{"compound": "MgCd4Ge2Te4Se3", "space_group": "P3m1", "method": "DFT-r2SCAN", "formation enthalpy [eV atom⁻¹]": -0.56}
{"compound": "YTe2Se", "space_group": "Cmcm", "method": "vdW-DF3-opt2", "atomic volume [Å³ per atom]": 27.7}
{"compound": "Rb3Au2Br", "space_group": "I4/mmm", "method": "DFT-r2SCAN", "formation enthalpy [eV atom⁻¹]": -0.82}
{"compound": "LaAgTi2O6", "space_group": "R32", "system": "(02-21) slab", "method": "DFT-r2SCAN", "specific surface energy [J m-2]": 0.96}
{"compound": "SrCuPF", "space_group": "P4/mmm", "method": "r²SCAN+rVV10", "ΔR between polarizations at 1064 nm [points]": 51}
{"compound": "Mg2MoN3", "space_group": "Cmcm", "system": "double counting: following, bands: r2scan, kelvin: 600, wavelength: 633", "method": "r²SCAN+DMFT at 600 K with no U on the anions", "energy gap of the paramagnetic phase in the DMFT optical-response calculation [eV]": 0.0, "reflectivity at 633 nm (DMFT) [%]": 21, "α(633 nm) from DMFT [per μm]": 6.9, "DMFT optical spectral weight below 0.5 eV relative to band theory [%]": 95, "DMFT solar absorptance of a flat metal surface [%]": 71, "DMFT-calculated visible light transmission (VLT) through a 10 nm layer [%]": 70}
{"compound": "ordered LaZr0.5Ti0.5O2N", "space_group": "P2_1", "method": "r²SCAN with the gap of HSE06, with independent particles", "extinction coefficient k of the film at 532 nm": 0.15, "thin-film refractive index (n) at λ = 532 nm": 2.89}
{"compound": "AgRh2Ir3Sb4Te8", "space_group": "P-3", "system": "gap: HSE06, wavelength: 365, period: 100, width: 30, height: 150", "method": "Meep, on r²SCAN+rVV10", "extinction ratio of the wire-grid polarizer at 365 nm [dB]": 43.5, "wire grid polariser transmission at 365 nm [%]": 62}
{"compound": "Cs2AgSbSe4", "space_group": "P-1", "system": "temperature: 300", "method": "Boltzmann equation in r²SCAN+rVV10", "mean ratio of phonon line width to phonon frequency at 300 K (DFT-BTE, r2SCAN) [%]": 10.61}
{"compound": "ErSiS", "space_group": "P3m1", "method": "DFT-r2SCAN", "calculated density [g/cm^3]": 6.21, "energy above the lowest-energy combination of other phases [meV/atom]": 106, "total DOS at the Fermi energy [per eV per atom]": 0.30}
{"compound": "Ba3MgTe2S3", "space_group": "P21", "method": "r²SCAN+rVV10", "net spin moment [μB/atom]": 0.00}
{"compound": "Ca2CoB10", "space_group": "Pbam", "method": "a learned potential, on a structure that the potential relaxed and DFT didn't", "MLIP-relaxed volume (no DFT relaxation) [Å³ per atom]": 9.97, "formation energy from a machine-learning potential on its own relaxed structure without DFT relaxation [eV atom⁻¹]": -0.375, "MLIP energy above competing phases (MLIP-relaxed structure, no DFT relaxation) [meV/atom]": 40}
{"compound": "tellurium diiodide", "space_group": "P4_2/mnm", "method": "DFT-r2SCAN", "formation enthalpy [eV atom⁻¹]": -0.02}
{"compound": "MgSnO2", "space_group": "Pca2_1", "method": "r²SCAN+rVV10", "theoretical smallest direct gap [eV]": 3.23}
{"compound": "NaCa3Gd4Ti3Ta4NbO28", "space_group": "P1", "system": "(101) surface", "method": "DFT-r2SCAN", "specific surface energy [J m-2]": 1.31}
{"compound": "SmMnSbO", "space_group": "P4/nmm", "method": "DFT-r2SCAN", "remark": "4f levels left out", "theoretical VBM–CBM gap [eV]": 0.55}
{"compound": "Dy9H11S8", "space_group": "R-3m", "method": "r²SCAN+rVV10", "remark": "4f levels left out", "theoretical Kane parameter Ep for the transition across the lowest direct bandgap [eV]": 0.00}
{"compound": "Na4Pd2O", "space_group": "P4/nmm", "method": "DFT-r2SCAN", "calculated density [g/cm^3]": 4.72, "energy above the lowest-energy combination of other phases [meV/atom]": 85, "atomisation energy per atom [eV atom⁻¹]": 2.77, "total DOS at the Fermi energy [per eV per atom]": 0.18}
{"compound": "Bi2ZnO6", "space_group": "P4_2/mnm", "method": "DFT-HSE06", "net spin moment [μB/atom]": 0.00}
{"compound": "Mg4FeS5", "space_group": "R-3m", "method": "DFT-r2SCAN", "bulk modulus [GPa]": 82}
{"compound": "ZnAlON", "space_group": "P3m1", "method": "DFT-r2SCAN", "modulus of rigidity [GPa]": 86, "Young's modulus of elasticity [GPa]": 222}
{"compound": "Ag2AuTaTe4", "space_group": "P-42m", "method": "r²SCAN+rVV10", "bulk modulus [GPa]": 25}
{"compound": "MoBO4", "space_group": "I4_1/amd", "system": "temperature: 300", "method": "Boltzmann equation in r²SCAN+U", "average phonon linewidth-to-frequency ratio at 300 K from the Boltzmann transport equation with r2SCAN+U [%]": 0.62, "relative contribution of phonon coherences to the lattice thermal conductivity at 300 K (BTE, r2SCAN+U) [%]": 1.05}
{"compound": "Li2InAl", "space_group": "R-3m", "system": "(01-18) surface", "method": "DFT-r2SCAN", "specific surface energy [J m-2]": 0.69}